Simulation summary

1. gas-phase dissociative ionization e⁻ + RuCp(SiH3)(CO)2 → RuCp(CO)2⁺ + SiH3 + 2 e⁻: PBE0-D3(BJ)//ωB97X-D3(BJ) (remark: not checked against measurements) E$_{th}$ (thermochemical, 0 K) 9.99 eV